DFT results

compound & symmetry & case & functional & remark & result & lab value \\
\hline
ordered CdS$_{0.75}$Se$_{0.25}$ & R3m, no. 160 & Ga-for-Cd substitution (site 1 of 8), 1 of 24 replaced & HSE & doubtful: the cell, or its vacuum, may be too small for this result & theoretical maximum gap around the Fermi energy 0.878 eV & - \\
InTlBr$_{3}$ & R3, no. 146 & - & HSE & - & theoretical maximum gap around the Fermi energy 2.329 eV; theoretical HOMO-LUMO gap 2.329 eV & - \\
high-temperature tetragonal NbPO$_{5}$ & - & vanadium-for-Nb substitution, 1 of 4 replaced & HSE & - & theoretical maximum gap around the Fermi energy 3.170 eV; theoretical HOMO-LUMO gap 3.170 eV & - \\
Ga3AlSiO8 & Cm & - & HSE & - & theoretical maximum gap around the Fermi energy 4.972 eV; theoretical HOMO-LUMO gap 4.972 eV & - \\
Al5As2Sb3 & Cm & Se substituting for As (site 1 of 2), 1 in 6 & r²SCAN & - & theoretical maximum gap around the Fermi energy 1.400 eV; theoretical HOMO-LUMO gap 0.000 eV & - \\
tetragonal GeS2 & I-42d & - & vdW-DF-cx & - & theoretical maximum gap around the Fermi energy 2.404 eV; theoretical HOMO-LUMO gap 2.404 eV & GeS2 (amorphous): optical gap 3.07 eV (298 K, Tauc gap) \\
MoBa$_{3}$O$_{6}$ & R$\bar{3}$, no. 148 & - & DD-r²SCANH & - & theoretical maximum gap around the Fermi energy 4.719 eV; theoretical HOMO-LUMO gap 4.719 eV & - \\
ordered SnS$_{1.5}$Se$_{0.5}$ & C2, no. 5 & Sb-for-S substitution (site 2 of 2), 1 of 18 replaced & r²SCAN & - & theoretical maximum gap around the Fermi energy 1.144 eV; theoretical HOMO-LUMO gap 1.144 eV & - \\
NbTa$_{2}$SbO$_{10}$ & Cm, no. 8 & neutral O-site vacancy (site 1 of 8), calculated in a cell of 28 atoms & HSE06@PBE & - & theoretical maximum gap around the Fermi energy 3.860 eV; theoretical HOMO-LUMO gap 3.860 eV & - \\
OsCoF$_{6}$ & R$\bar{3}$, no. 148 & - & r²SCAN & doubtful: the run may have ended in a false, metastable or unconverged electronic or spin state & theoretical maximum gap around the Fermi energy 0.620 eV; theoretical HOMO-LUMO gap 0.000 eV & - \\
BiMgO$_{3}$ & R3, no. 146 & Pb-for-Bi substitution (site 1 of 2), 12.5% Pb-doped & rev-vdW-DF2 & - & theoretical maximum gap around the Fermi energy 0.508 eV; theoretical HOMO-LUMO gap 0.000 eV & - \\
CdCl$_{2}$ & - & freestanding sheet & HSE & - & theoretical maximum gap around the Fermi energy 5.173 eV; theoretical HOMO-LUMO gap 5.173 eV & - \\